Computed values

Q: What does PBEsol on r²SCAN geometries give for an extra Bi atom in organosilicate glass (SiCOH) with one methyl group to each Si (charge 0, mean over cells' lowest sites) (remark: not checked against measurements; the glass is a bond-switching model)?
A: The dissolution energy relative to bulk Bi is 2.67 eV and the dissolution energy with respect to a free Bi atom is -0.23 eV.

Q: What does DFT-r2SCAN give for Pd_i in nickel monosilicide (NiSi) (No. 62) (remark: not checked against measurements; it pushes an atom of Ni off its site)?
A: The dissolution energy of Pd, referenced to bulk Pd is 0.79 eV.

Q: What does HSE06 on r²SCAN geometries give for interstitially incorporated Na in amorphous TiSi2O6 (charge q = +1, EF − E_VBM = Eg/2, mean of the per-cell minimum-energy sites) (remark: not checked against measurements; a learned potential made the glass)?
A: The dissolution energy with respect to a free Na atom is -4.10 eV.

Q: What does PBEsol on r²SCAN geometries give for interstitially incorporated Ru in amorphous La2O3 (charge q = -1, EF − E_VBM = Eg/2, mean of the per-cell minimum-energy sites) (remark: not checked against measurements; a learned potential made the glass; charge or spin leaves the guest in some cells; the glass settled further in some cells; this method may prefer other sites)?
A: The dissolution energy relative to bulk Ru is 3.63 eV and the dissolution energy with respect to a free Ru atom is -4.13 eV.

Q: What does PBE0-D3(BJ) on r²SCAN+rVV10 geometries give for one CO2 molecule in BPSG with an atomic ratio B:P:Si = 3:2:14 (modeled as Si28B6P4O75) (min.-energy site, 1 cell, d(center–nearest atom) = 2.8 Å in pristine glass, min. contact d(C···O) = 2.82 Å) (remark: not checked against measurements; the glass is a bond-switching model)?
A: The insertion energy (from the gas phase, negative when bound) is -0.39 eV.

Task: estimate the DFT-r2SCAN result for an extra B atom in amorphous Ta2N (relaxed from the largest voids, mean over sites) (remark: not checked against measurements; a learned potential made the glass; the glass settled further at some sites).
Answer: dissolution energy relative to bulk B -0.54 eV

Task: estimate the DFT-r2SCAN result for Cu_Ta in Ta4N5 (No. 87) (element-rich limits at μi = μi(pure element) or where a vacancy formation energy reaches zero, other compounds neglected) (remark: not checked against measurements).
Answer: solution energy of Cu under Ta-rich conditions, relative to bulk Cu 3.31 eV and solution energy of Cu under N-rich conditions, relative to bulk Cu 1.35 eV

Q: What does rev-vdW-DF2 on r²SCAN+rVV10 geometries give for one H2 molecule in borosilicate glass (Si30B8O72 model, Si:B = 15:4) (min.-energy site, 1 cell, d(center–nearest atom) = 3.07 Å in pristine glass, min. contact d(H···O) = 2.75 Å) (remark: not checked against measurements; the glass is a bond-switching model)?
A: The insertion energy (from the gas phase, negative when bound) is -0.14 eV.

Q: What does r²SCAN on r²SCAN+rVV10 geometries give for one NH3 molecule in a-Si:H with 10 at.% H (H12Si108 model) (min.-energy site, 1 cell, d(center–nearest atom) = 2.37 Å in pristine glass, min. contact d(N···Si) = 2.13 Å) (remark: not checked against measurements; a learned potential made the glass)?
A: The insertion energy (from the gas phase, negative when bound) is 0.12 eV.

Task: estimate the RPBE on rescaled r²SCAN geometries result for O trapped at a vacancy of Ti in Ti5Si3 (P63/mcm) (the lowest of the inequivalent Ti sites, O next to 5 Ti, including the vacancy's formation, O taken from H2O with release of H2, removed Ti referred to the pure element) (remark: not checked against measurements; a site further from the vacancy may bind it more).
Answer: energy of solution ΔE_sol (ZPE not included) 0.71 eV and solution energy E_sol with r²SCAN ZPE 0.49 eV

Q: What does PBEsol on rescaled r²SCAN geometries give for N bound to the Al vacancy in scandium trialuminide (Al3Sc) (No. 221) (N adjacent to 3 Al and 2 Sc, including the cost of creating the Al vacancy, relative to gas-phase N2 and pure aluminum) (remark: not checked against measurements)?
A: The energy of solution ΔE_sol (ZPE not included) is 0.25 eV and the solution energy E_sol with r²SCAN ZPE is 0.27 eV.

Q: What does r²SCAN+rVV10 on r²SCAN geometries give for interstitial Cs in a-SiN:H with 20 at.% H (charge q = +1, EF − E_VBM = Eg/2, mean of the per-cell minimum-energy sites) (remark: not checked against measurements; the glass is a bond-switching model; the glass settled further in some cells; the guest binds to a flaw of the glass in some cells)?
A: The dissolution energy relative to bulk Cs is -1.16 eV and the dissolution energy with respect to a free Cs atom is -1.93 eV.